Computed values

B2 CaTl, under +1.12% shear between [001] and [110]
functional: PBE+D3(BJ)
density of states within about 0.2 eV of the Fermi level: 0.483 states/eV per atom
mean Fermi velocity: 9.308 10⁵ m/s
energy relative to the unstrained cell: 0.384 meV/atom
shear stress: 0.382 GPa

LiBaB3S6 [Cc], +3% biaxial strain in the (001) plane, other dimensions held
functional: DFT (PBE)
mean distance to the nearest neighbour: 2.006 Å
shortest distance from B to its first shell of neighbours: 1.788 Å
longest distance from B to its first shell of neighbours: 1.841 Å

RuCo [C2/m], +1.5% uniaxial strain along [010]
functional: DFT (PBE)
net moment: 0.5 μB/atom

VMoN2 [R-3m]
functional: SevenNet-0 (machine-learned potential)
energy of formation: -0.7 eV/atom